free-standing 2H-MoTe<sub>2</sub> monolayer with an adsorbed Al atom by hybrid DFT (HSE06) (remark: the defect holds the carrier little better than the perfect sheet does; such values missed their lab check) → acceptor ionization energy (0/−) 1.46 eV, charge-state transition level (0/−) under the CBM 0.11 eV, (0/-1) charge transition level relative to the vacuum level -3.76 eV
an extra Ir atom in amorphous HfO2, mean over cells' lowest sites by HSE06 on r²SCAN geometries (remark: not checked against measurements; a learned potential made the glass) → charge-state transition level (3+/+) referenced to the VBM 2.40 eV, charge-state transition level (+/−) referenced to the VBM 3.68 eV
an adatom of Sn on free-standing monolayer SnS (puckered) by dielectric-dependent range-separated hybrid r²SCAN (remark: such values missed their lab check) → charge-state transition level (2+/+) referenced to the VBM 1.20 eV, charge-state transition level (2+/+) under the CBM 1.88 eV, (+2/+1) charge transition level relative to the vacuum level -4.47 eV, charge-state transition level (+/0) referenced to the VBM 1.51 eV, donor ionization energy (+/0) 1.57 eV, (+1/0) charge transition level relative to the vacuum level -4.16 eV
an adatom of F on free-standing monolayer 1T-ZrS2 by rev-vdW-DF2 (remark: depends on the cell's size; the same atoms are lower as another defect; one charge is never the lowest in HSE06 (negative U); such values missed their lab check) → charge-state transition level (+/0) referenced to the VBM -0.41 eV, donor ionization energy (+/0) 1.55 eV, (+1/0) charge transition level relative to the vacuum level -7.01 eV
Nb_S in free-standing monolayer 2H-WS<sub>2</sub> by r²SCAN+rVV10+SOC (remark: such values missed their lab check) → charge-state transition level (+/0) referenced to the VBM 0.44 eV, donor ionization energy (+/0) 1.27 eV, (+1/0) charge transition level relative to the vacuum level -5.28 eV, acceptor ionization energy (0/−) 1.89 eV, charge-state transition level (0/−) under the CBM -0.17 eV, (0/-1) charge transition level relative to the vacuum level -3.84 eV
c-BN, interstitial fluorine by G₀W₀@r²SCAN + r²SCAN relaxation energies (remark: a lower state may be missing; the host's gap may be too narrow; not converged with the cell's size; not checked against measurements) → charge-state transition level (+/0) referenced to the VBM 3.29 eV, acceptor ionization energy (0/−) 3.57 eV
ferroelectric orthorhombic HfO<sub>2</sub>, hafnium-site rhenium by DD-RSH-CAM (remark: spin-orbit coupling matters here, and is left out; less sure for a partly filled d or f shell) → acceptor ionization energy (0/−) 5.19 eV, charge-state transition level (0/−) under the CBM 1.91 eV
2H-WSe<sub>2</sub>, tungsten-site lithium by G₀W₀@r²SCAN + r²SCAN+rVV10 relaxation energies (remark: a lower state may be missing; a doubtful quasiparticle; not converged with the cell's size; not checked against measurements) → acceptor ionization energy (0/−) 0.52 eV
InSe (monolayer, freestanding) with OH in place of one selenium atom by r²SCAN+rVV10 (remark: such values missed their lab check) → charge-state transition level (+/0) referenced to the VBM 1.46 eV, donor ionization energy (+/0) 0.62 eV, (+1/0) charge transition level relative to the vacuum level -4.81 eV, acceptor ionization energy (0/−) 1.74 eV, charge-state transition level (0/−) under the CBM 0.33 eV, (0/-1) charge transition level relative to the vacuum level -4.53 eV
rock-salt MgO, magnesium-site mercury, energetically preferred configuration in each charge state by DFT (r2SCAN) (remark: not checked against measurements) → charge-state transition level (+/0) referenced to the VBM 0.48 eV, shift per unit pressure of the (+1/0) defect level measured from the valence band edge, E<sub>T</sub> − E<sub>V</sub> 7 meV/GPa, d[E<sub>C</sub> − ε(+1/0)]/dP 54 meV/GPa
adsorbed Au atom on suspended single-layer penta-PdSe<sub>2</sub> by hybrid DFT (HSE06) (remark: such values missed their lab check) → charge-state transition level (+/0) referenced to the VBM 0.49 eV, donor ionization energy (+/0) 1.73 eV, (+1/0) charge transition level relative to the vacuum level -5.49 eV, acceptor ionization energy (0/−) 1.28 eV, charge-state transition level (0/−) under the CBM 0.93 eV, (0/-1) charge transition level relative to the vacuum level -4.69 eV
zinc-blende AlP, phosphorus-site tin by r²SCAN with HSE06 band edges (remark: this method missed its lab check) → charge-state transition level (+/0) referenced to the VBM 0.77 eV, donor ionization energy (+/0) 1.51 eV, acceptor ionization energy (0/−) 1.33 eV, charge-state transition level (0/−) under the CBM 0.95 eV
adsorbed Pd atom (Pd_ad) on free-standing monolayer 1T-HfS<sub>2</sub> by r²SCAN+rVV10 (remark: depends on the cell's size; such values missed their lab check) → charge-state transition level (2+/+) referenced to the VBM -0.39 eV, charge-state transition level (2+/+) under the CBM 2.02 eV, (+2/+1) charge transition level relative to the vacuum level -7.10 eV
zinc-blende GaAs (space group #216), vacant arsenic site complexed with interstitial hydrogen, energetically preferred configuration in each charge state by hybrid DFT (HSE06) → charge-state transition level (2+/0) referenced to the VBM 0.60 eV, shift per unit pressure of the (+2/0) defect level measured from the valence band edge, E<sub>T</sub> − E<sub>V</sub> -69 meV/GPa, d[E<sub>C</sub> − ε(+2/0)]/dP 187 meV/GPa
Zn atom inserted into amorphous Si<sub>3</sub>N<sub>4</sub>, energetically preferred site of each cell, arithmetic mean over cells by HSE06 on r²SCAN geometries (remark: not checked against measurements; a learned potential made the glass; the guest binds to a flaw of the glass in some cells; a charge between them is left out, as it didn't stay on the guest) → charge-state transition level (2+/0) referenced to the VBM 1.95 eV
cubic BAs, boron-site cobalt, energetically preferred configuration in each charge state by DD-r²SCAN (remark: not checked against measurements) → acceptor ionization energy (0/−) 0.41 eV, shift per unit pressure of the (0/-1) defect level measured from the valence band edge, E<sub>T</sub> − E<sub>V</sub> 7 meV/GPa, d[E<sub>C</sub> − ε(0/-1)]/dP -14 meV/GPa
zinc-blende InSb, interstitial molybdenum by r²SCAN+rVV10 with HSE06 band edges (remark: an unsure finite-size correction; a lower state may be missing; spin-orbit coupling matters here, and is left out; less sure for a partly filled d or f shell; a charge may not be stable; this method missed its lab check) → charge-state transition level (2+/+) referenced to the VBM 0.07 eV, charge-state transition level (2+/+) under the CBM 0.29 eV
monoclinic ordered Ga<sub>0.125</sub>Al<sub>0.875</sub>N (space group #8), interstitial nickel, alloy with ordered site occupancies by r²SCAN with HSE06 band edges (remark: a lower state may be missing; less sure for a partly filled d or f shell; a charge may not be stable; the host's gap may be too narrow) → acceptor ionization energy (0/−) 5.07 eV, charge-state transition level (0/−) under the CBM 0.16 eV, charge-state transition level (−/2−) referenced to the VBM 5.11 eV, charge-state transition level (−/2−) under the CBM 0.12 eV
w-AlN, aluminum-site ruthenium, net magnetization 1 μB (q = 0), 2 μB (q = -1) by DFT (r2SCAN) (remark: the spin is unsure; this method missed its lab check) → acceptor ionization energy (0/−) 3.04 eV, charge-state transition level (0/−) under the CBM 1.87 eV
beta-Ga<sub>2</sub>O<sub>3</sub>, gallium-site iron, on Ga bonded to 6 O at 2.00 Å on average, magnetization 4 μB per cell at charge +1 and 5 μB per cell at charge 0 by DFT (r2SCAN) (remark: the spin is unsure; this method missed its lab check) → charge-state transition level (+/0) referenced to the VBM 0.49 eV, donor ionization energy (+/0) 2.53 eV
B-Ta2O5 (space group C2/c), interstitial Ru by r²SCAN with HSE06 band edges (remark: a lower state may be missing; less sure for a partly filled d or f shell; the host's gap is unsure) → charge-state transition level (2+/0) referenced to the VBM 4.00 eV, charge-state transition level (2+/0) under the CBM 0.74 eV
cristobalite-like GeSe<sub>2</sub> (space group #122), selenium-site fluorine by hybrid DFT (HSE06) (remark: a charge may not be stable; the host's gap may be too narrow; this method missed its lab check) → charge-state transition level (+/0) referenced to the VBM 1.02 eV, donor ionization energy (+/0) 1.47 eV, acceptor ionization energy (0/−) 1.25 eV, charge-state transition level (0/−) under the CBM 1.23 eV
beta-Si<sub>3</sub>N<sub>4</sub>, silicon-site calcium by DD-RSH-CAM → acceptor ionization energy (0/−) 1.73 eV, charge-state transition level (0/−) under the CBM 5.15 eV, charge-state transition level (−/2−) referenced to the VBM 2.43 eV, charge-state transition level (−/2−) under the CBM 4.45 eV
orthorhombic Si<sub>2</sub>ON<sub>2</sub> (space group #36), silicon-site lithium by r²SCAN with HSE06 band edges (remark: an unsure finite-size correction; the host's gap may be too narrow; the carriers probably lie mostly on the host's atoms) → charge-state transition level (3+/+) referenced to the VBM 0.72 eV, charge-state transition level (3+/+) under the CBM 5.89 eV